Calculations on a Hᵢ-W_Hf pair in HfZrO₄ (Pc, No. 7) (polar orthorhombic phase, Hf and Zr in alternate (001) planes, charge -2, spin 1/2, about C1 symmetry, nucleus: W with 1 H at 1.71 Å, 6 O at 2.06 to 2.29 Å and 1 Zr at 2.91 Å, part of the defect and with the most spin) with HSE06 (remark: transition-metal guests' couplings missed their lab check; the orbital term is left out, and may be large; the isotropic part lacks core polarization; in a test radical the isotropic part was over 25% off the all-electron value) yield an anisotropic ¹⁸³W hyperfine coupling constant b (A∥ = a + 2b) of 23.0 MHz.